Computed values

NaCl-type KH(110) on an orthorhombic CsPbBr$_3$(010) substrate was studied in r2SCAN+rVV10, where its work of separation W$_{sep}$ equals 0.703 J/m^2, its shortest nearest-neighbour distance across the interface equals 1.98 Å and its interface dipole (ID) equals -2.66 eV.
B3 BeTe(100) on a tetragonal Ga$_2$AsP(001) [zincblende (100)] substrate, fit 4 was studied in r2SCAN+rVV10, where its work of separation W$_{sep}$ equals 2.20 J/m^2, its shortest nearest-neighbour distance across the interface equals 2.19 Å and its interface dipole (ID) equals 0.288 eV.
Within r2SCAN+rVV10, cubic CaF$_2$(110) on a monoclinic AlNbO$_4$(20-1) substrate, fit 2 is found to have a work of separation W$_{sep}$ of 0.460 J/m^2, a shortest nearest-neighbour distance across the interface of 2.16 Å and an interface dipole (ID) of -1.63 eV.
Within r2SCAN+rVV10, cubic VN(100) on a bct In(101) substrate is found to have a work of separation W$_{sep}$ of 0.874 J/m^2, a shortest nearest-neighbour distance across the interface of 2.92 Å and a contact potential difference Φ(VN) − Φ(In) of -0.249 eV.
orthorhombic Sb$_2$Se$_3$(100) on a cubic BeSe(100) substrate was studied in r2SCAN+rVV10, where its work of separation W$_{sep}$ equals 0.355 J/m^2, its shortest nearest-neighbour distance across the interface equals 2.18 Å and its interface dipole (ID) equals -0.868 eV.
Within r2SCAN+rVV10, hexagonal LiO(11-20) on a tetragonal CuGaS$_2$(110) substrate is found to have a work of separation W$_{sep}$ of 0.718 J/m^2, a shortest nearest-neighbour distance across the interface of 1.97 Å and an interface dipole (ID) of -1.56 eV.
Cr(110) on Nb2C(01−11) (anti-CdI2 structure) was studied in r2SCAN+rVV10, where its work of separation W$_{sep}$ equals 3.86 J/m^2, its W$_{adh}$ (upper limit 2 × metal surface energy) equals 3.86 J/m^2, its contact angle equals 76.6 deg and its interfacial separation equals 2.02 Å.
hexagonal MoTe$_2$(0001) on a tetragonal RbN$_3$(100) substrate was studied in r2SCAN+rVV10, where its work of separation W$_{sep}$ equals 0.264 J/m^2, its shortest nearest-neighbour distance across the interface equals 3.48 Å and its interface dipole (ID) equals 0.172 eV.
Within r2SCAN+rVV10, a W(110) coating on TaC(110) (rock salt type) is found to have a work of separation W$_{sep}$ of 5.48 J/m^2, a W$_{adh}$ (upper limit 2 × metal surface energy) of 5.48 J/m^2, a contact angle of 66.4 deg and an interfacial separation of 1.96 Å.
F-43m CdS(100) on Pm-3m Mg3NF3(100) was studied in r2SCAN+rVV10, where its work of separation W$_{sep}$ equals 0.853 J/m^2, its shortest nearest-neighbour distance across the interface equals 2.29 Å and its interface dipole (ID) equals 0.765 eV.
Within r2SCAN+rVV10, P4/nmm SnO(001) on Cmce P(010) is found to have a work of separation W$_{sep}$ of 0.310 J/m^2, a shortest nearest-neighbour distance across the interface of 3.70 Å and an interface dipole (ID) of -0.217 eV.
Within r2SCAN+rVV10, cubic ZnSe(100) on a hexagonal WSe$_2$(0001) substrate, fit 2 is found to have a work of separation W$_{sep}$ of 0.318 J/m^2, a shortest nearest-neighbour distance across the interface of 2.91 Å and an interface dipole (ID) of 0.503 eV.